Calculated properties

Task: estimate the DFT (r2SCAN) result for the 108 O atoms in amorphous Ga2O3 (defect-free, quenched sample 4) (remark: not checked against measurements; a learned potential made the glass).
Answer: standard deviation over atoms of the initial-state O 1s shift 0.33 eV, lowest initial-state O 1s binding-energy shift (relative to their mean) -0.98 eV and highest initial-state O 1s binding-energy shift (relative to their mean) 0.87 eV

Q: What does DFT (PBEsol) give for Sn-substituted rutile TiO2 (1 Sn_Ti per 8-f.u. cell) (Cm phase, epitaxially strained in the (110) plane to match SnO2, ideal rutile parent axes ordered a ≤ b) (remark: not checked against measurements)?
A: The lattice constant a is 4.615 Å, the lattice constant b is 4.615 Å, the lattice constant c is 3.211 Å, the volume per formula unit is 34.11 Å³ and the largest deviation of a cell angle from 90° is 4.2 degrees.

Q: What does HSE06 on r2SCAN+rVV10 geometries give for Ca-substituted polar orthorhombic Hf0.5Zr0.5O2 with Ca on 3.12% of cation sites and 1.56% of the O sites vacant to compensate it (epitaxially strained to the (111) plane of the polar phase at +1% biaxial strain, in its own lowest-energy orientation, single Zr16Hf15CaO63 SQS) (remark: not checked against measurements)?
A: The highest filled level relative to the polar Pca21 film's (aligned at the anions) is 0.00 eV and the lowest empty level relative to the polar Pca21 film's (aligned at the anions) is 0.00 eV.

Task: estimate the DFT (r2SCAN) result for Ca on Si's site in 4H-SiC (space group P63mc) (4H polytype, quasi-cubic (k) Si site, charge -2).
Answer: distance from Ca to C (the 3 nearest C) 2.23 Å, stretching force constant between Ca and C (the 3 nearest C) 9.6 eV/Å², distance from Ca to C (the 4th nearest C) 2.27 Å and stretching force constant between Ca and C (the 4th nearest C) 8.4 eV/Å²

Q: What does r2SCAN-D4/SMD//B3LYP-D4 with 12 explicit outer waters give for the conversion of [Pt(H2O)4]²⁺ to dissolved [Pt(C3H2O4)(H2O)2] in water with uptake of one C3H2O4²⁻ and loss of 2 H2O (ligand, in any protonation state: malonate) (remark: the same calculation in ωB97M-V/SMD missed its lab check; the method's mean absolute error on like measurements is 1.9 log units)?
A: The log10 of the binding constant at 25 °C is 11.0.

Q: What does DFT-LDA give for wurtzite GaN with Mg on 4.17% of the cation sites and Ta on 2.08% of the cation sites (stress-free, one quasi-random Ga45Mg2TaN48 cell, single domain) (remark: the same calculation in r2SCAN+rVV10 missed its lab check)?
A: The piezoelectric constant d33 is 3.2 pm/V, the piezoelectric constant d31 is -1.6 pm/V, the piezoelectric constant d15 is -3.5 pm/V and the piezoelectric constant d33,f of a clamped film (along c) is 2.33 pm/V.

Task: estimate the scalar-relativistic Hartree-Fock result for a free pair of neutral neon and aluminum atoms (pair energy minus the sum of the isolated-atom energies, lowest state found) (remark: not checked against measurements).
Answer: interaction energy (0.1 Å apart) 9789.6 eV, interaction energy (0.15 Å apart) 5094.1 eV, interaction energy (0.2 Å apart) 3067.4 eV, interaction energy (0.25 Å apart) 1963.7 eV, interaction energy (0.3 Å apart) 1302.8 eV and interaction energy (0.35 Å apart) 894.5 eV

Task: estimate the detailed balance with unit sticking on optB88-vdW//rev-vdW-DF2 result for CH3CH2I adsorbed on the Rh(111) surface (remark: the same calculation in rev-vdW-DF2 missed its lab check on binding energies).
Answer: log10 of the desorption rate constant in s⁻¹ (200 °C) 2.7, log10 of the desorption rate constant in s⁻¹ (300 °C) 5.0 and log10 of the desorption rate constant in s⁻¹ (400 °C) 6.6

Q: What does LAK on r2SCAN geometries give for an O atom (bonded to 2 In and 1 Ga at 1.88 to 2.20 Å) in amorphous InGaZnO4 (cooled at 3 K/ps) (defect-free, quenched sample 4) (remark: such values missed their lab check; a learned potential made the glass)?
A: The quadrupole coupling C_Q of ¹⁷O is 5.13 MHz.

Q: What does r2SCAN on r2SCAN+rVV10 geometries give for 2H-WSe2 (P63/mmc) with Ta on 2% of the W sites (3.2×10²⁰ cm⁻³) (bulk layered crystal, periodic array of neutral dopants, at the undoped r2SCAN+rVV10 lattice, no spin-orbit coupling) (remark: not checked against measurements; the sampled k-points may miss some valleys)?
A: The Fermi level below the valence band edge is 0.176 eV and the Fermi level below the conduction band edge is 1.289 eV.

Task: estimate the ωB97M-V//ωB97X-D3(BJ) result for gaseous TeH(vinyl) (name: hydrido(vinyl)tellurium) (remark: not checked against measurements; the ion is at best metastable).
Answer: adiabatic electron affinity -0.32 eV and anion vertical detachment energy 1.14 eV

Task: estimate the optB88-vdW//rev-vdW-DF2 result for the conversion of adsorbed CH3NC(CH3)NCH and adsorbed oxygen into adsorbed CH3NC(CH3)NC and adsorbed OH on Ru(0001) (remark: not checked against measurements).
Answer: reaction energy (each species adsorbed separately) 0.61 eV